r2SCAN+rVV10 gives R-3m KLuS2(0001) on P4/nmm NdOBr(001) a W_sep of 0.16 J/m^2, a shortest interatomic distance across the interface of 3.47 Å and a dipole-induced potential shift at the interface of -0.70 eV. HSE06+SOC predicts that the junction between In0.1875Al0.625Ga0.1875P and InxAl1−xP (x = 0.25), (001) orientation, at the in-plane lattice constant of GaAs has a band offset CBM(In0.25Al0.75P) − CBM(In0.1875Al0.625Ga0.1875P) of -0.036 eV, a band offset VBM(In0.1875Al0.625Ga0.1875P) − VBM(In0.25Al0.75P) of 0.084 eV, a computed bandgap of In0.1875Al0.625Ga0.1875P of 2.001 eV and a computed bandgap of In0.25Al0.75P of 2.049 eV. DFT (r2SCAN) predicts that a VRh3 contact on AlGaN2(000-1) has an interface energy of 1.92 J/m^2. r2SCAN+rVV10 with HSE06 band edges predicts that Fm-3m NiSi2(110) on Pm-3m RbCaF3(110) (remark: this method failed a lab check: a barrier's change between two metals on one substrate) has an n-type SBH of 2.83 eV and a p-type SBH of 5.89 eV.